orthorhombic FeNbO2F2 [Imma, No. 74] by r2SCAN => calculated E_CBM − E_VBM over the mesh k-points only (may exceed the true E_g, taken as 0 if below 0.1 eV) 0.00 eV
ZrTiSi4 [Amm2] by PBEsol => density ρ 4.590 g/cc, mean NN distance 2.529 Å, unit-cell parameter a 3.609 Å, cell length b 3.596 Å, ⟨d⟩ from the Zr site to its 10 NNs 2.780 Å
zinc-blende GaP by PBEsol => elastic stiffness coefficient c44 67.42 GPa, Voigt-Reuss-Hill Poisson ratio ν_VRH 0.240, empirically predicted hardness H_V 8.038 GPa, polycrystalline P-wave velocity 6.114 km s⁻¹, speed of sound (shear waves, polycrystal) 3.577 km s⁻¹, Debye temperature derived from elastic moduli 434.4 K; vs expt.: C44 = 70.47 GPa (single crystal, 300 K), Poisson's ratio = 0.307 (zincblende), Knoop hardness = 945 kgf/mm² (zincblende), longitudinal speed of sound = 6.32 km/s (298 K), transverse speed of sound = 3.75 km/s, Debye temperature = 446 K (sphalerite)
fcc Ru by PBEsol => electronic DOS in a window of about ±0.2 eV centered on the Fermi energy 1.045 states/eV per atom, mean Fermi velocity ⟨v_F⟩ 6.955 10⁵ m/s, G_VRH 208.4 GPa, Young's modulus (Voigt–Reuss–Hill average) 520.3 GPa, elastic stiffness coefficient c11 527.6 GPa, elastic stiffness coefficient c44 275.9 GPa; vs expt.: Ru (hcp, P63/mmc): shear modulus = 173 GPa, Young's modulus = 414 GPa (293 K, static)
Ti [P6/mmm], +2% biaxial strain in the (10-10) plane by MEAM (force field) => frequency of the lowest Γ-point optical mode (negative values denote imaginary frequencies) 90.67 1/cm
MgCdTe2 [R3m] by PBEsol => unit-cell parameter a 4.578 Å, c 22.34 Å, density ρ 4.814 g/cc, mean NN distance 2.794 Å, shortest bond length from Te to its first coordination sphere 2.788 Å, largest Te–ligand distance in the first coordination shell 2.813 Å
HfB2 [P6/mmm], on the lattice of AlB2 by PET-OMAD-S (machine-learned potential) => G_VRH 309.9 GPa, Young's modulus (Voigt–Reuss–Hill average) 743.9 GPa, elastic stiffness coefficient c11 840.5 GPa, elastic stiffness coefficient c12 145.5 GPa, elastic stiffness coefficient c13 286.1 GPa, elastic stiffness coefficient c33 612.2 GPa; vs expt.: unstrained HfB2 (AlB2 type, P6/mmm): Young's modulus = 500 GPa; unstrained HfB2 (P6/mmm): shear modulus = 223 GPa (ceramic)
Mo2S3Se [C2/m] by GFN1-xTB (tight binding) => calculated minimum vertical band gap 1.734 eV
Hf3S5Se, sheet by r2SCAN => electron affinity 5.0 eV
SnSe2, sheet, under an in-plane biaxial strain of -1.2% by PBE => mean NN distance 2.732 Å, z_max − z_min of the atomic positions 3.222 Å, shortest bond length from Se to its first coordination sphere 2.732 Å, largest Se–ligand distance in the first coordination shell 2.732 Å
orthorhombic WMo [Pmmm, No. 47] by PW91 => electronic DOS in a window of about ±0.2 eV centered on the Fermi energy 0.524 states/eV per atom
tetragonal Ba2SnPbO6 [P4/mmm, No. 123] by r²SCAN+rVV10 (remark: doubtful) => electronic DOS in a window of about ±0.2 eV centered on the Fermi energy 0.037 states/eV per atom
CdBi2S4, sheet by LDA => ionization energy 6.6 eV
NbRuN2 [P-6] by rSCAN => electronic DOS in a window of about ±0.4 eV centered on the Fermi energy 0.578 states/eV per atom
monoclinic WMoGeSi3 [Pm, No. 6], (001) plane strained biaxially by -1% by PBEsol => cell volume per atom 14 Å³ per atom
tetragonal ZnHg4S5 [I-4m2, No. 119] by PBEsol => G_VRH 18.16 GPa, Young's modulus (Voigt–Reuss–Hill average) 49.74 GPa, elastic stiffness coefficient c11 92.32 GPa, elastic stiffness coefficient c12 39.49 GPa, elastic stiffness coefficient c13 57.26 GPa, elastic stiffness coefficient c33 79.04 GPa
trigonal ZrSnS3Se [P3m1, No. 156], at a pressure of 3 GPa by PET-OMAD-S+D3(BJ) (machine-learned potential) => cell volume per atom 20 Å³ per atom
Li2PbPBi [P4mm] by MS2 => formation energy -0.2 eV per atom
trigonal HgZnSe2 [P3m1, No. 156] by Stillinger-Weber (force field) => cell volume per atom 25 Å³ per atom
ScSbTe3, sheet by PBEsol => electron affinity 4.9 eV
GeZrO4 [P-4m2] by TPSS => formation energy -2.4 eV per atom
orthorhombic Cd3SSe2 [Immm, No. 71] by PBEsol => formation energy -0.5 eV per atom
monoclinic Li5AgCl6 [C2/m, No. 12] by HSE06@PBE => calculated bandgap energy 5.4 eV
cubic BaSrCr2O6 [Fm-3m, No. 225], (001) plane strained biaxially by +2% by PBEsol => density ρ 6.085 g/cc, mean NN distance 2.083 Å, shortest bond length from Ba to its first coordination sphere 2.721 Å, largest Ba–ligand distance in the first coordination shell 2.770 Å, perpendicular strain ε_⊥ along the (001) normal -1.613 %